Computed values

compound & symmetry & case & functional & result \\
\hline
platinum cadmium oxide Pt$_{3}$CdO$_{6}$ & No. 65 & in the Pt$_{3}$ZnO$_{6}$ lattice & HSEsol & calculated energy gap 1.33 eV \\
CSiSn$_{2}$ & No. 156 & - & PET-OMat-S (machine-learned potential) & lowest ω$_{opt}$(Γ) (< 0 if imaginary) 54.05 cm-1 \\